DFT results

Within DD-r2SCAN, a pair made of the nitrogen interstitial and a tin substitutional (N_i–Sn_Si) in silicon (net magnetization 0 μB (q = +1), 1 μB (q = 0)) (remark: such values missed their lab check) is found to have a vertical photoluminescence energy for electron capture at charge +1 of 0.48 eV, a Franck-Condon photoionization energy for electron release from charge 0 of 0.70 eV, a vertical emission energy for radiative capture of a hole by the defect in charge state 0 of 0.45 eV and a Franck-Condon photoionization energy for hole release from charge +1 of 0.66 eV.
A pair made of the oxygen interstitial and a nitrogen substitutional (O_i–N_Ge) in germanium (net magnetization 1 μB (q = 0), 0 μB (q = -1)) was studied in HSE06 (remark: such energies were too low in their lab check), where its vertical photoluminescence energy for electron capture at charge 0 equals 0.13 eV and its Franck-Condon photoionization energy for hole release from charge 0 equals 0.66 eV.
Cobalt at the silicon position (CoSi) in sinoite (disilicon dinitride oxide) (net magnetization 4 μB (q = -1), 3 μB (q = -2)) was studied in HSE06 (remark: such energies were too low in their lab check), where its vertical photoluminescence energy for electron capture at charge -1 equals 2.33 eV, its Franck-Condon photoionization energy for electron release from charge -2 equals 3.84 eV, its vertical emission energy for radiative capture of a hole by the defect in charge state -2 equals 2.75 eV and its Franck-Condon photoionization energy for hole release from charge -1 equals 4.27 eV.
Within r²SCAN, Hf on Si's site next to interstitial O in beta-Si3N4 (P63/m) (net spin 1 μB at charge -1 and 0 μB at charge -2, in a metastable form at charge -1) (remark: one charge is never the lowest (negative U); such energies were too low in their lab check) is found to have a vertical photoluminescence energy for electron capture at charge -1 of 2.79 eV and a Franck-Condon photoionization energy for hole release from charge -1 of 2.20 eV.
Within HISS, a pair made of the hydrogen interstitial and silicon at the hafnium position (H_i–Si_Hf) in m-hafnium oxide (net magnetization 0 μB (q = +1), 1 μB (q = 0)) (remark: one charge is never the lowest (negative U); the host also self-traps holes; such values missed their lab check) is found to have a vertical emission energy for radiative capture of a hole by the defect in charge state 0 of 1.97 eV.
Si on La's site in hexagonal La2O3 (P-3m1) (net spin 1 μB at charge 0 and 0 μB at charge -1, in a metastable form at charge 0) was studied in HISS (remark: one charge is never the lowest (negative U); the host also self-traps holes; such values missed their lab check), where its vertical emission energy for radiative capture of a hole by the defect in charge state -1 equals 2.79 eV and its Franck-Condon photoionization energy for hole release from charge 0 equals 5.69 eV.
Within r²SCAN, osmium at the aluminum position (OsAl) in aluminum nitride (net magnetization 1 μB (q = +2), 0 μB (q = +1)) (remark: such energies were too low in their lab check) is found to have a vertical photoluminescence energy for electron capture at charge +2 of 3.31 eV, a Franck-Condon photoionization energy for electron release from charge +1 of 4.56 eV, a vertical emission energy for radiative capture of a hole by the defect in charge state +1 of 0.34 eV and a Franck-Condon photoionization energy for hole release from charge +2 of 1.59 eV.
Within r²SCAN, Mg on C's site next to a vacancy of C in C (Fd-3m) (net spin 2 μB at charge -2 and 1 μB at charge -3) (remark: an unsure charge correction; such energies were too low in their lab check) is found to have a vertical photoluminescence energy for electron capture at charge -2 of 0.55 eV, a Franck-Condon photoionization energy for electron release from charge -3 of 0.59 eV, a vertical emission energy for radiative capture of a hole by the defect in charge state -3 of 3.76 eV and a Franck-Condon photoionization energy for hole release from charge -2 of 3.81 eV.